Computed values

PdSnSb2 (Cmmm, no. 65) was studied in mBEEF, where its volume per atom equals 24.0 Å3/atom.

Within r2SCAN, Cs2SeF2Cl4 (I4/mmm, no. 139) (+2.25% axial strain along [110] at fixed cross-section) (remark: without LO-TO splitting) is found to have a highest-frequency Γ mode without LO–TO splitting of 452 cm^-1.